AgInTeSe [No. 9]; r²SCAN+rVV10; heat of formation -0.41 eV atom⁻¹
Lu2TiO5 [No. 63]; hybrid DFT (HSE06); heat of formation -3.48 eV atom⁻¹
Y3CdN [No. 74]; DFT (r2SCAN); heat of formation -1.01 eV atom⁻¹
BaPd2Ga [No. 62]; r²SCAN+rVV10; heat of formation -0.65 eV atom⁻¹